First-principles data

Formula	Space group	Method	Result
MnSi2	I4/mcm, tetragonal	r²SCAN	volume 12.3 Å³ per atom
Zr2PtPd	Amm2	vdW-DF2	formation energy -0.89 eV per atom